First-principles data

Crystal, Case, Functional, Remark, "Reaction energy relative to isolated adsorbed species, without coadsorbate interactions [eV]"
the reaction Ru(dmbd)* + O* → Ru(CH3C(CH2)C(CH2)CH2)* + OH* on Ru(10-15), "dmbd: 2,3-dimethylbutadiene", r2SCAN+rVV10//rev-vdW-DF2, this method puts whole depositions too far uphill, -0.22
"SiCl3CH2CHCH2(ads) → CH2CHCH2(ads) + SiCl3(ads) on IrSi(011) with Si termination, axes b < a < c", -, RPBE//rev-vdW-DF2, not checked against measurements, -0.80